Within r2SCAN meta-GGA, Ce2Pt2In(201) (No. 127) (outermost layer Pt, subsurface Ce) is found to have a surface energy per unit area of 0.97 J m⁻².

Np2Se5(101) (No. 137) (outermost layer a half layer of Se, subsurface NpSe) was studied in r2SCAN meta-GGA, where its surface energy per unit area equals 0.55 J m⁻².

The (100) surface of Au3TaTe4 (P-43m) (ending in half a plane of Au over 2 Te) was studied in r2SCAN+rVV10, where its surface energy per unit area equals 0.44 J m⁻².

InMoO4(0001) (No. 164) (outermost layer a half layer of In, subsurface O) was studied in r2SCAN+U, where its surface energy per unit area equals 0.15 J m⁻².

The (100) surface of fluorite-type PtSn2 (Fm-3m) (ending in half a plane of Pt over 2 Sn) was studied in r2SCAN meta-GGA, where its surface energy per unit area equals 0.78 J m⁻².

Within r2SCAN meta-GGA, SrAu2Ge2(001) (No. 139) (outermost layer a half layer of Au, subsurface Ge) is found to have a surface energy per unit area of 0.89 J m⁻².

Within r2SCAN meta-GGA, zircon-type EuAsO4(110) (outermost layer 2 O, subsurface EuAs) is found to have a surface energy per unit area of 0.86 J m⁻².

Within r2SCAN meta-GGA, the (110) surface of thoreaulite (SnTa2O6) (outermost layer a half layer of O, subsurface Ta, 2 O, Sn, O, O and O) is found to have a surface energy per unit area of 0.89 J m⁻².

Within r2SCAN meta-GGA, the (011) surface of LaCuTeS (P21/c) (ending in Cu over Te) is found to have a surface energy per unit area of 0.57 J m⁻².

BaCo2(PO4)2(01-15) (No. 148) (outermost layer O, subsurface O) was studied in r2SCAN+U, where its surface energy per unit area equals 0.72 J m⁻².

Sr3Sc2O6(103) (No. 139) (outermost layer Sr, subsurface 2 O) was studied in r2SCAN meta-GGA, where its surface energy per unit area equals 1.13 J m⁻².

Within r2SCAN meta-GGA, La3Nb2N5Se2(103) (No. 139) (outermost layer a half layer of La, subsurface Se) is found to have a surface energy per unit area of 1.24 J m⁻².

double perovskite Sr2TmSbO6(010) (outermost layer O, subsurface O and SrO) was studied in r2SCAN meta-GGA, where its surface energy per unit area equals 1.47 J m⁻².

β-Cu2P2O7(11-1) (outermost layer O, subsurface O) was studied in r2SCAN meta-GGA, where its surface energy per unit area equals 0.84 J m⁻².

Bi3PS3(100) (No. 11) (outermost layer S, subsurface Bi) was studied in r2SCAN+rVV10, where its surface energy per unit area equals 0.35 J m⁻².

Within r2SCAN meta-GGA, TiAu4(101) (No. 87) (outermost layer a half layer of Ti, subsurface Au) is found to have a surface energy per unit area of 1.49 J m⁻².

Within r2SCAN meta-GGA, Cu9O2(PO4)4(OH)2(01-1) (No. 2) (outermost layer O, subsurface Cu) is found to have a surface energy per unit area of 0.63 J m⁻².

Within r2SCAN meta-GGA, NbFe4Ru(110) (No. 216) (outermost layer a half layer of Fe, subsurface NbFe2Ru) is found to have a surface energy per unit area of 2.58 J m⁻².

The (100) surface of Cs2WS4 (Pnma) (ending in CsS2 over S, half a plane of W and CsS) was studied in r2SCAN+rVV10, where its surface energy per unit area equals 0.33 J m⁻².

Within r2SCAN meta-GGA, CaTi2O5(111) (No. 55) (outermost layer Ca, subsurface 2 O) is found to have a surface energy per unit area of 1.08 J m⁻².

The (0001) surface of Ba10(PO4)6S (P-3) (ending in Ba over 3 O) was studied in r2SCAN meta-GGA, where its surface energy per unit area equals 0.50 J m⁻².

CdO(111) (No. 225) (outermost layer a half layer of O, subsurface Cd) was studied in r2SCAN meta-GGA, where its surface energy per unit area equals 1.51 J m⁻². When CdO (Fm-3m) is measured, the mean surface energy is 0.5 J/m² (rough surface enthalpy from heat of dissolution of powder, heat of solution calorimetry).

The (20-1) surface of ScSe2 (C2/m) (ending in Se over ScSe) was studied in r2SCAN meta-GGA, where its surface energy per unit area equals 0.35 J m⁻².

Within r2SCAN meta-GGA, SrAl4(112) (No. 139) (outermost layer Al, subsurface SrAl2) is found to have a surface energy per unit area of 0.78 J m⁻².

Zr3Ge(001) (No. 86) (outermost layer Zr, subsurface Zr and ZrGe) was studied in r2SCAN meta-GGA, where its surface energy per unit area equals 1.91 J m⁻².

Within r2SCAN meta-GGA, the (10-11) surface of Sc4Rh2Pd (R-3m) (ending in Sc over Rh, Sc and Pd) is found to have a surface energy per unit area of 1.63 J m⁻².

Within r2SCAN meta-GGA, Ca3Pd2P4(001) (No. 12) (outermost layer P, subsurface Ca) is found to have a surface energy per unit area of 0.92 J m⁻².

Within r2SCAN+rVV10, AgGeSeS2(20-1) (No. 12) (outermost layer Se, subsurface Ag) is found to have a surface energy per unit area of 0.20 J m⁻².

Within r2SCAN meta-GGA, YPdSi2(210) (No. 62) (outermost layer Pd, subsurface Si) is found to have a surface energy per unit area of 1.14 J m⁻².

The (10-3) surface of Sr13Rh2 (P-1) (ending in Sr over Sr11Rh2) was studied in r2SCAN meta-GGA, where its surface energy per unit area equals 0.41 J m⁻².

The (010) surface of In2Se5 (Cc) (ending in Se over Se and Se) was studied in r2SCAN+rVV10, where its surface energy per unit area equals 0.36 J m⁻².

Within r2SCAN meta-GGA, Ca7NbSi2N9(111) (No. 11) (outermost layer N, subsurface 5 Ca) is found to have a surface energy per unit area of 1.11 J m⁻².